Simulation summary

crystal  space group  case  functional  remark  result
Nb3MoN4  P-6m2  neutral Nb vacancy (site 1 of 2), 32-atom cell  DFT-r2SCAN  -  density of states within about 0.4 eV of the Fermi energy 0.413 states/eV per atom
Hf2Zr2NbN5  C2  Na substituting for Zr (site 1 of 2), 1 in 6  vdW-DF2  doubtful: it includes the strain energy of another functional's geometry  substitutional energy 0.53 eV
Ca-Y-Pd-Ga compound CaYPd4Ga2  P-6m2  neutral Y antisite on the Ga site (Y(Ga)), 32-atom supercell  DFT-r2SCAN  -  density of states within about 0.4 eV of the Fermi energy 0.478 states/eV per atom
wolframite-type magnesium tungsten oxide  P2/c  Y substitutional on W (Y(W)), 1/8 substitution  r²SCAN+rVV10  doubtful: it includes the strain energy of another functional's geometry  substitutional energy 4.36 eV
zirconium vanadium telluride (ZrVTe4)  -  neutral Te vacancy (Vac(Te)) (next to 1 V and 2 Zr) in a sheet, 36-atom supercell  DFT-r2SCAN  -  density of states within about 0.4 eV of the Fermi energy 0.452 states/eV per atom; spin polarisation of the electronic states near the Fermi level 55.88 %; highest spin magnetic moment among all atomic sites 2.051 Bohr magnetons
Ru-Ir compound RuIr4  R-3m  (10-11)-oriented surface, 7.0 Å slab  DFT-HSE06  doubtful: it includes the strain energy of another functional's geometry  surface energy 3.23 J/m^2
indium gallium aluminum arsenide (In2GaAl2As5)  C2  -  DFT-PBEsol  doubtful  mean high-frequency relative permittivity 13.10; static refractive index n(0) averaged over directions 3.619
NbWGe2Si2  P4mm  neutral Ge vacancy (V(Ge)) (next to 4 Ge, 1 Nb, 1 Si and 4 W), pure-element reservoirs, 24-atom supercell  PET-MAD-S 1.6 (machine-learned potential)  -  formation energy 1.64 eV